crystal, system, theory, remark, result
amorphous SiO2 with 4.1 OH per nm², "reaction O-H* + MoCl5 → O-MoCl4* + HCl at a full inhibitor layer of butylphosphonic acid (bound by BuPO3H2 + OH* → PC4H10O3* + H2O; 3.4 per nm²), 1.45 nm² cell", r²SCAN+rVV10, not checked against measurements; one patch of a glass that a learned potential made; the slab has a lower form, "overall reaction energy, separated reactants to separated products 0.61 eV"
reaction Zn(C2H5)(acac)* → Zn(acac)* + C2H5* on Rh(111), acac: acetylacetonate, rev-vdW-DF2, this method puts whole depositions too far uphill, reaction energy with each species adsorbed separately -0.16 eV